crystal & symmetry & functional & remark & energy relative to the composition-weighted average of Sc$_{3}$InN$_{4}$ and Sc$_{3}$AlN$_{4}$ in their R$\bar{3}$m forms [meV per atom] \\
\hline
Sc$_{9}$Al$_{2}$InN$_{12}$ & C2/m & PBE & doubtful: it includes the strain energy of another functional's geometry & 12.44 \\